r²SCAN+U with the gap of HSE06, with independent particles gives orthorhombic NaCu$_5$O$_2$(SeO$_3$)$_2$Cl$_3$ in Pnma a 193 nm k value of the film of 0.33 and a refractive index n of the film at 193 nm of 2.00.
r²SCAN+rVV10, with independent particles gives tetragonal La$_4$SnBi$_2$ in I$\bar{4}$2d a 193 nm k value of the film of 2.28 and a refractive index n of the film at 193 nm of 1.09.
r²SCAN+U, with independent particles gives cubic Cu$_2$CoO$_4$ in Fd$\bar{3}$m a 193 nm k value of the film of 0.61 and a refractive index n of the film at 193 nm of 1.55.
r²SCAN with the gap of HSE06, with independent particles predicts that Al2Ge2O7 in C2/c has a 193 nm k value of the film of 0.09 and a refractive index n of the film at 193 nm of 1.94.